Simulation summary

According to DFT (PBEsol), the (0001) face of Co2Ni3Cu in P-3m1 (6.1 Å thick film) has a surface energy of 2.09 J/m².
According to DFT (PBEsol), Al2In4PAs5 in P1 has a mean electron effective mass of 0.04 electron masses.
According to LMBJ, a Se(Cl) center in KAgRuCl6 in P312 (x_Se = 16.7%) has a net spin moment of the cell of 1 μB and a largest spin moment on one atom of 0.971 μB.
At the DFT (PBEsol) level, the (010) face of MnP-type IrSi (8.1 Å thick film) shows a surface energy of 2.17 J/m².
At the HSEsol level, the (11-20) face of MgSc2MnO6 in R-3 (7.9 Å thick film) shows an electron affinity of 4.14 eV.
According to DFT (PBEsol), Mg substituting for Ag in AgGa6Sn in P4/mmm (1 in 4) has a density of states within about 0.4 eV of the Fermi level of 0.366 states/eV per atom.
According to r2SCAN meta-GGA, the (101) surface of Co3Pt2Al in P4/mmm (10.4 Å film) has a surface energy of 2.07 J/m².
According to GAM, the (010) face of Ag6ZnGa5 in C2/m (4.4 Å thick film) (remark: doubtful: it includes the strain energy of another functional's geometry) has a surface energy of 0.77 J/m².
According to r2SCAN meta-GGA, Zn2WO4 in C2/c has a lattice constant a of 7.925 Å, a lattice constant b of 10.90 Å, a lattice constant c of 4.787 Å, a density of 6.721 g/cm³, a mean distance to the nearest neighbour of 1.872 Å and a β of the conventional cell of 115.2 °.
According to mBEEF, a V(Se)⁰ center (site 2 of 2) in Ge5S2Se2Te in Cm (30 atoms per supercell, pure elements as reference) (remark: doubtful: it includes the strain energy of another functional's geometry) has a formation energy of 2.17 eV.
At the r2SCAN meta-GGA level, a V(Pd)⁰ center in Pd4Zn2SnGe in P4/mmm (32-atom supercell) shows a density of states within about 0.4 eV of the Fermi level of 0.366 states/eV per atom.
At the r2SCAN+SOC level, the (110) face of Heusler HfPd2Sn in Fm-3m (4.6 Å thick film) (remark: doubtful: it includes the strain energy of another functional's geometry) shows a surface energy of 1.34 J/m².